Within DFT (PBEsol), ScZrP2 in Imma is found to have a DOS within ~0.4 eV of E_F of 0.345 states/eV per atom and a relative energy E_rel (reference: R-3m ordering) of 0.555 meV per atom. Within r2SCAN-L, Fe2Ga2O5 in P-3m1 (no spin) is found to have a DOS within ~0.4 eV of E_F of 0.950 states/eV per atom. Cu₆Ag₆RuCo₃ in #6 was studied in DFT (PBEsol), where its DOS within ~0.4 eV of E_F equals 0.699 states/eV per atom, its degree of spin polarisation around E_F equals -45.80 % and its largest atomic spin magnetic moment equals 1.751 μB. Within DFT-LDA, MgCdRh8Zn4Si2 in I4/mmm is found to have a DOS within ~0.4 eV of E_F of 0.354 states/eV per atom. Within HSE06 hybrid DFT, MoHf₁₁ in #71 is found to have a DOS within ~0.4 eV of E_F of 0.810 states/eV per atom. Within r2SCAN+rVV10, MoNbTi₂S₈ in #25 (uniaxial strain ε = +1% along [100]) is found to have a DOS within ~0.4 eV of E_F of 0.382 states/eV per atom, a strain energy of 0.866 meV per atom and a σ (uniaxial, tension positive) of 1.624 GPa. NiCoPt₄ in #129 (+1.5% [110]/[001] shear strain) was studied in HSE06 hybrid DFT, where its DOS within ~0.4 eV of E_F equals 0.373 states/eV per atom, its degree of spin polarisation around E_F equals -16.47 %, its largest atomic spin magnetic moment equals 2.439 μB, its strain energy equals -5.729 meV per atom and its shearing stress equals 0.934 GPa. Within r2SCAN meta-GGA, MgCd3Zr4Bi4 in Amm2 (remark: doubtful) is found to have a DOS within ~0.4 eV of E_F of 0.449 states/eV per atom.